[PBEsol] Ta3CN2 (Pmm2), -0.8% uniaxial strain along [100]: density of states within about 0.4 eV of the Fermi level = 0.235 states/eV per atom, energy relative to the unstrained cell = 1.423 meV/atom, uniaxial stress, positive in tension = -5.029 GPa
[PBE] spinel LiTi₂O₄ (Fd3̄m, No. 227): density of states within about 0.4 eV of the Fermi level = 0.338 states/eV per atom